Simulation summary

hydrolytic cleavage of the indium–nitrogen bond of the InN model compound In(OH)2(H2O)-NHIn(OH)2(H2O) by H3O⁺ in aqueous acid, hydrolytic pathway, 1 M etchant, 3 added explicit waters | ωB97M-V/SMD//B3LYP-D4 (remark: this method missed its lab check; the metal has fewer neighbors than in many solids, so may react far more easily than its film; the metal may hold too few waters; ωB97M-V's barriers on metals are below measured ones; forms with a further bridge, which can be much lower, were left out) | Gibbs free energy barrier at 25 °C (largest rise from the reactants or any preceding minimum) 77.1 kJ mol⁻¹ | base-10 logarithm of the per-bond Eyring rate in s⁻¹ at 25 °C and an etchant concentration of 1 mol L⁻¹ -0.7
aqueous cleavage of the Si-Sb bond of SiH2(OH)-SbH2 (a cluster model of antimony-doped silicon) by HF, 3 additional explicit water molecules, 1 M etchant, associative mechanism | ωB97M-V/SMD//B3LYP-D4 (remark: this method missed its lab check) | Gibbs free energy barrier at 25 °C (largest rise from the reactants or any preceding minimum) 55.8 kJ mol⁻¹ | base-10 logarithm of the per-bond Eyring rate in s⁻¹ at 25 °C and an etchant concentration of 1 mol L⁻¹ 3.0 | log10 k_Eyring (second order, per bond, k in L mol⁻¹ s⁻¹, dilute limit, 25 °C) 3.0
H3PO4-mediated Ga–O bond scission in the Ga2O3 model cluster GaF2(H2O)-OGa(OH)2(H2O) in water, 3 extra explicit H2O, [etchant] = 1 M, incoming ligand coordinates to the metal first | PBE0-D3(BJ)/SMD//B3LYP-D4 (remark: this method missed its lab check; the metal has fewer neighbors than in many solids, so may react far more easily than its film; the metal may hold too few waters; ωB97M-V's barriers on metals are below measured ones; forms with a further bridge, which can be much lower, were left out) | Gibbs free energy barrier at 25 °C (largest rise from the reactants or any preceding minimum) 36.3 kJ mol⁻¹ | base-10 logarithm of the per-bond Eyring rate in s⁻¹ at 25 °C and an etchant concentration of 1 mol L⁻¹ 6.4
the aqueous cleavage of the Si-N bond of Si(NH2)3-NH2 (a cluster model of silicon nitride) by water (helped by HF), 3 further explicit waters, etchant at 1 mol/L, associative path | DLPNO-CCSD(T)/CBS//B3LYP-D4 plus ωB97M-V/SMD solvation (remark: this method missed its lab check; ωB97M-V's Si-N barriers are far below those from measured etch rates) | maximum Gibbs energy rise from the reactants or any on- or off-path minimum to a later transition state at 25 °C 69.7 kJ mol⁻¹ | base-10 logarithm of the per-bond Eyring rate in s⁻¹ at 25 °C and an etchant concentration of 1 mol L⁻¹ 0.6
HF2⁻-mediated Hf–O bond scission in the HfO2 model cluster Hf(OH)3-OHf(OH)3 in water, 1 further explicit water, etchant at 1 mol/L, a path on which the metal first binds the new group | ωB97M-V/SMD//B3LYP-D4 (remark: this method missed its lab check; the metal has fewer neighbors than in many solids, so may react far more easily than its film; the metal may hold too few waters; with so few waters the separated reactants lie too high, so the etchant seems too reactive; ωB97M-V's barriers on metals are below measured ones; forms with a further bridge, which can be much lower, were left out) | Gibbs free energy barrier at 25 °C (largest rise from the reactants or any preceding minimum) 63.0 kJ mol⁻¹ | base-10 logarithm of the per-bond Eyring rate in s⁻¹ at 25 °C and an etchant concentration of 1 mol L⁻¹ 1.8
aqueous-phase OH⁻ attack cleaving the Ge–N linkage of the Ge(OH)3-NH2 cluster representing an oxidized germanium nitride surface, 3 additional explicit water molecules, 1 M etchant, associative mechanism | LC-ωPBE-D3(BJ)/SMD//B3LYP-D4 (remark: this method missed its lab check) | Gibbs free energy barrier at 25 °C (largest rise from the reactants or any preceding minimum) 33.8 kJ mol⁻¹ | base-10 logarithm of the per-bond Eyring rate in s⁻¹ at 25 °C and an etchant concentration of 1 mol L⁻¹ 6.9
aqueous reaction between the OH⁻ anion and Ge(OH)3-H that breaks the Ge–H bond, 3 additional explicit water molecules, 1 M etchant, associative pathway, not the lowest path found | LC-ωPBE-D3(BJ)/SMD//B3LYP-D4 (remark: this method missed its lab check; ωB97M-V's barriers for Ge and SiGe are far above those from measured etch rates) | Gibbs free energy barrier at 25 °C (largest rise from the reactants or any preceding minimum) 116.3 kJ mol⁻¹
the aqueous cleavage of the Si-Si bond of SiH(SiH3)(OH)-SiH3 (a cluster model of silicon) by water (helped by H3PO4), 3 further explicit waters, etchant at 1 mol/L, an alternative to the lowest path found, direct path with no adduct | ωB97M-V/C-PCM//B3LYP-D4 (remark: this method missed its lab check) | Gibbs free energy barrier at 25 °C (largest rise from the reactants or any preceding minimum) 119.9 kJ mol⁻¹
aqueous cleavage of the Si-O bond of SiF3-OSO2OH (a cluster model of SiO2 in sulfuric acid) by HF, 3 additional explicit water molecules, 1 M etchant, associative mechanism | PBE0-D3(BJ)/SMD//B3LYP-D4 (remark: this method missed its lab check) | Gibbs free energy barrier at 25 °C (largest rise from the reactants or any preceding minimum) 22.9 kJ mol⁻¹ | base-10 logarithm of the per-bond Eyring rate in s⁻¹ at 25 °C and an etchant concentration of 1 mol L⁻¹ 8.8
aqueous Ge–Ge hydrolysis of the germanium model cluster Ge(GeH3)2F–GeH3, 3 additional explicit water molecules, pure water, direct pathway without an adduct, not the lowest path found | LC-ωPBE-D3(BJ)/SMD//B3LYP-D4 (remark: this method missed its lab check; ωB97M-V's barriers for Ge and SiGe are far above those from measured etch rates) | Gibbs free energy barrier at 25 °C (largest rise from the reactants or any preceding minimum) 164.9 kJ mol⁻¹
the aqueous cleavage of the Si-O bond of Si(OH)3-OH by acid hydrolysis with H3O⁺, 3 further explicit waters, etchant at 1 mol/L, associative path | PBE0-D3(BJ)/SMD//B3LYP-D4 (remark: this method missed its lab check; probably too high, as the hydronium must stay beside the bond) | Gibbs free energy barrier at 25 °C (largest rise from the reactants or any preceding minimum) 68.3 kJ mol⁻¹ | base-10 logarithm of the per-bond Eyring rate in s⁻¹ at 25 °C and an etchant concentration of 1 mol L⁻¹ 0.8
attack of H3PO4(aq) that breaks the Si–N bond of Si(OH)3-NH2 (a cluster representing silicon nitride), 4 additional explicit water molecules, 1 M etchant, associative mechanism | ωB97M-V/SMD//B3LYP-D4 (remark: this method missed its lab check; ωB97M-V's Si-N barriers are far below those from measured etch rates) | Gibbs free energy barrier at 25 °C (largest rise from the reactants or any preceding minimum) 21.3 kJ mol⁻¹ | base-10 logarithm of the per-bond Eyring rate in s⁻¹ at 25 °C and an etchant concentration of 1 mol L⁻¹ 9.1
H3PO4-mediated Hf–O bond scission in the HfO2 model cluster Hf(OH)2F-OHf(OH)3 in water, 3 extra explicit H2O, [etchant] = 1 M, incoming ligand coordinates to the metal first | ωB97M-V/C-PCM//B3LYP-D4 (remark: this method missed its lab check; the metal has fewer neighbors than in many solids, so may react far more easily than its film; the metal may hold too few waters; ωB97M-V's barriers on metals are below measured ones; forms with a further bridge, which can be much lower, were left out) | Gibbs free energy barrier at 25 °C (largest rise from the reactants or any preceding minimum) 89.0 kJ mol⁻¹ | base-10 logarithm of the per-bond Eyring rate in s⁻¹ at 25 °C and an etchant concentration of 1 mol L⁻¹ -2.8
reaction SiH(SiH3)2-SiH3 + NH3 (Si-Si cleavage, aqueous, Si cluster model), microsolvated by 3 extra waters, 1 mol/L etchant, direct reaction without forming an adduct, not the most favorable path found | r2SCAN-D4/SMD//B3LYP-D4 (remark: this method missed its lab check; rough, as a constrained structure stands in for a saddle) | Gibbs free energy barrier at 25 °C (largest rise from the reactants or any preceding minimum) 153.9 kJ mol⁻¹
attack of H3PO4(aq) that breaks the Si–N bond of Si(NH2)2F-NHSiH3 (a cluster representing silicon nitride), 2 additional explicit water molecules, 1 M etchant, associative mechanism | PBE0-D3(BJ)/SMD//B3LYP-D4 (remark: this method missed its lab check; probably overstates the barrier, as another protonated group would leave first; ωB97M-V's Si-N barriers are far below those from measured etch rates) | Gibbs free energy barrier at 25 °C (largest rise from the reactants or any preceding minimum) 23.1 kJ mol⁻¹ | base-10 logarithm of the per-bond Eyring rate in s⁻¹ at 25 °C and an etchant concentration of 1 mol L⁻¹ 8.7
aqueous cleavage of the Si-O bond of Si(CH3)3-OSi(OH)3 (a cluster model of a silylated oxide or low-k film) by HO2⁻ (keeping its O-O bond), 3 additional explicit water molecules, 1 M etchant, associative mechanism | ωB97M-V/SMD//B3LYP-D4 (remark: this method missed its lab check) | Gibbs free energy barrier at 25 °C (largest rise from the reactants or any preceding minimum) 73.7 kJ mol⁻¹ | base-10 logarithm of the per-bond Eyring rate in s⁻¹ at 25 °C and an etchant concentration of 1 mol L⁻¹ -0.1 | log10 k_Eyring (second order, per bond, k in L mol⁻¹ s⁻¹, dilute limit, 25 °C) 2.5
Si-O hydrolysis of Si(NH2)3-OSiH3 (SiON cluster model) by H2O(l), 3 further explicit waters, in pure water, a second alternative to the lowest path found, associative path | ωB97M-V/SMD//B3LYP-D4 (remark: this method missed its lab check) | Gibbs free energy barrier at 25 °C (largest rise from the reactants or any preceding minimum) 82.8 kJ mol⁻¹
Si-H bond cleavage in Si(OSiH3)3-H (cluster model of Si native oxide) by aqueous H2F3⁻, 3 additional explicit water molecules, 1 M etchant, associative pathway, not the lowest path found | PBE0-D3(BJ)/SMD//B3LYP-D4 (remark: this method missed its lab check) | Gibbs free energy barrier at 25 °C (largest rise from the reactants or any preceding minimum) 79.4 kJ mol⁻¹
aqueous cleavage of the Zn-O bond of Zn(OH)(H2O)2-OSn(OH)3 (a cluster model of an oxide of In, Ga, Zn or Sn, such as IGZO or ITO) by H2O2 (keeping its O-O bond), 3 extra explicit H2O, [etchant] = 1 M, incoming ligand coordinates to the metal first | r2SCAN-D4/SMD//B3LYP-D4 (remark: this method missed its lab check; the metal has fewer neighbors than in many solids, so may react far more easily than its film; the metal may hold too few waters; ωB97M-V's barriers on metals are below measured ones; forms with a further bridge, which can be much lower, were left out) | Gibbs free energy barrier at 25 °C (largest rise from the reactants or any preceding minimum) 22.3 kJ mol⁻¹ | base-10 logarithm of the per-bond Eyring rate in s⁻¹ at 25 °C and an etchant concentration of 1 mol L⁻¹ 8.9
Si–Si cleavage step in silicon wet etching by aqueous HF with H3O⁺ (cluster model Si(SiH3)(OH)2-SiH3), associative mechanism, 3 additional explicit waters, preformed etchant complex at 1 mol/L | LC-ωPBE-D3(BJ)/SMD//B3LYP-D4 (remark: this method missed its lab check) | Gibbs free energy barrier at 25 °C (largest rise from the reactants or any preceding minimum) 111.2 kJ mol⁻¹ | decadic logarithm of the Eyring–Polanyi rate per bond in s⁻¹ at 25 °C with the pre-formed etchant complex at 1 mol dm⁻³ -6.7
H3PO4-assisted hydrolysis of the Si–N bond in the SiCN cluster model Si(CH2SiH3)(OH)2-NHSiH3 in aqueous solution, 3 additional explicit water molecules, 1 M etchant, associative mechanism | LC-ωPBE-D3(BJ)/SMD//B3LYP-D4 (remark: this method missed its lab check; ωB97M-V's Si-N barriers are far below those from measured etch rates) | Gibbs free energy barrier at 25 °C (largest rise from the reactants or any preceding minimum) 42.4 kJ mol⁻¹ | base-10 logarithm of the per-bond Eyring rate in s⁻¹ at 25 °C and an etchant concentration of 1 mol L⁻¹ 5.4
HF-mediated Si–N bond scission in the SiCN model cluster Si(OH)3-N(CH3)2 in water, 3 additional explicit water molecules, 1 M etchant, associative mechanism | ωB97M-V/SMD//B3LYP-D4 (remark: this method missed its lab check; ωB97M-V's Si-N barriers are far below those from measured etch rates) | Gibbs free energy barrier at 25 °C (largest rise from the reactants or any preceding minimum) 18.5 kJ mol⁻¹ | base-10 logarithm of the per-bond Eyring rate in s⁻¹ at 25 °C and an etchant concentration of 1 mol L⁻¹ 9.6
wet-etch reaction in which aqueous H3O⁺ hydrolyzes the P-O bond of PO(OH)2-OSi(OH)3 (a molecular model of phosphosilicate glass), 3 additional explicit water molecules, 1 M etchant, associative mechanism | ωB97M-V/C-PCM//B3LYP-D4 (remark: this method missed its lab check; probably too high, as the hydronium must stay beside the bond) | Gibbs free energy barrier at 25 °C (largest rise from the reactants or any preceding minimum) 120.4 kJ mol⁻¹ | base-10 logarithm of the per-bond Eyring rate in s⁻¹ at 25 °C and an etchant concentration of 1 mol L⁻¹ -8.3
water attack on the SiN_x model cluster Si(OH)3-NHSiH3 in the aqueous phase with rupture of the Si–N bond, associative route in pure H₂O, 3 explicit waters in addition to the reactants | LC-ωPBE-D3(BJ)/SMD//B3LYP-D4 (remark: this method missed its lab check; ωB97M-V's Si-N barriers are far below those from measured etch rates) | Gibbs free energy barrier at 25 °C (largest rise from the reactants or any preceding minimum) 87.9 kJ mol⁻¹ | log₁₀(k_TST/s⁻¹) per bond (pure H₂O, 25 °C) -2.6
H2SO4-mediated Ge–O bond scission in the GeO2 model cluster Ge(OH)3-OGe(OH)3 in water, associative mechanism, 3 additional explicit waters, preformed etchant complex at 1 mol/L | PBE0-D3(BJ)/SMD//B3LYP-D4 (remark: this method missed its lab check) | Gibbs free energy barrier at 25 °C (largest rise from the reactants or any preceding minimum) 34.4 kJ mol⁻¹ | decadic logarithm of the Eyring–Polanyi rate per bond in s⁻¹ at 25 °C with the pre-formed etchant complex at 1 mol dm⁻³ 6.8
H3PO4-assisted hydrolysis of the Si–N bond in the SiCN cluster model Si(CH3)3-NHSiH3 in aqueous solution, direct reaction in 1 M etchant without forming an adduct, 3 extra explicit solvent waters | ωB97M-V/C-PCM//B3LYP-D4 (remark: this method missed its lab check; ωB97M-V's Si-N barriers are far below those from measured etch rates) | Gibbs free energy barrier at 25 °C (largest rise from the reactants or any preceding minimum) 63.7 kJ mol⁻¹ | base-10 logarithm of the per-bond Eyring rate in s⁻¹ at 25 °C and an etchant concentration of 1 mol L⁻¹ 1.6
the aqueous cleavage of the Si-O bond of Si(OH)2(O⁻)-OSiH3 (a cluster model of SiO2 in an alkali) by water, 3 further explicit waters, in pure water, associative path | ωB97M-V/C-PCM//B3LYP-D4 (remark: this method missed its lab check) | Gibbs free energy barrier at 25 °C (largest rise from the reactants or any preceding minimum) 49.4 kJ mol⁻¹ | log₁₀(k_TST/s⁻¹) per bond (pure H₂O, 25 °C) 4.1
aqueous cleavage of the In-O bond of In(OH)2(H2O)-OSn(OH)3 (a cluster model of an oxide of In, Ga, Zn or Sn, such as IGZO or ITO) by acid hydrolysis with H3O⁺, hydrolytic pathway, 1 M etchant, 3 added explicit waters | r2SCAN-D4/SMD//B3LYP-D4 (remark: this method missed its lab check; the metal has fewer neighbors than in many solids, so may react far more easily than its film; the metal may hold too few waters; ωB97M-V's barriers on metals are below measured ones; forms with a further bridge, which can be much lower, were left out) | Gibbs free energy barrier at 25 °C (largest rise from the reactants or any preceding minimum) 46.0 kJ mol⁻¹ | base-10 logarithm of the per-bond Eyring rate in s⁻¹ at 25 °C and an etchant concentration of 1 mol L⁻¹ 4.7
hydrolytic Si–O bond scission by water alone in aqueous Si(OH)3-OGa(OH)2(H2O) (a molecular model of gallium silicate), associative route in pure H₂O, 3 explicit waters in addition to the reactants | LC-ωPBE-D3(BJ)/SMD//B3LYP-D4 (remark: this method missed its lab check; the metal has fewer neighbors than in many solids, so may react far more easily than its film; the metal may hold too few waters; forms with a further bridge, which can be much lower, were left out) | Gibbs free energy barrier at 25 °C (largest rise from the reactants or any preceding minimum) 75.2 kJ mol⁻¹ | log₁₀(k_TST/s⁻¹) per bond (pure H₂O, 25 °C) -0.4
OH⁻-mediated W–O bond scission in the WO3 model cluster WO2(OH)-OWO2OH in water, 1 further explicit water, etchant at 1 mol/L, hydrolysis | r2SCAN-D4/SMD//B3LYP-D4 (remark: this method missed its lab check; the metal has fewer neighbors than in many solids, so may react far more easily than its film; the metal may hold too few waters; with so few waters the separated reactants lie too high, so the etchant seems too reactive; ωB97M-V's barriers on metals are below measured ones; forms with a further bridge, which can be much lower, were left out) | Gibbs free energy barrier at 25 °C (largest rise from the reactants or any preceding minimum) 11.5 kJ mol⁻¹ | base-10 logarithm of the per-bond Eyring rate in s⁻¹ at 25 °C and an etchant concentration of 1 mol L⁻¹ 10.8
aqueous reaction between HF and Si(OH)F2-CH2SiH3 (a cluster analogue of SiC or SiCO) that breaks the Si–C linkage, 3 additional explicit water molecules, 1 M etchant, associative pathway, not the lowest path found | DLPNO-CCSD(T)/CBS//B3LYP-D4 plus ωB97M-V/SMD solvation (remark: this method missed its lab check) | Gibbs free energy barrier at 25 °C (largest rise from the reactants or any preceding minimum) 156.3 kJ mol⁻¹
the aqueous cleavage of the Si-Si bond of SiH2(OH)-Si(SiH3)3 (a cluster model of silicon) by OH⁻, 3 further explicit waters, etchant at 1 mol/L, associative path | LC-ωPBE-D3(BJ)/SMD//B3LYP-D4 (remark: this method missed its lab check) | Gibbs free energy barrier at 25 °C (largest rise from the reactants or any preceding minimum) 62.9 kJ mol⁻¹ | base-10 logarithm of the per-bond Eyring rate in s⁻¹ at 25 °C and an etchant concentration of 1 mol L⁻¹ 1.8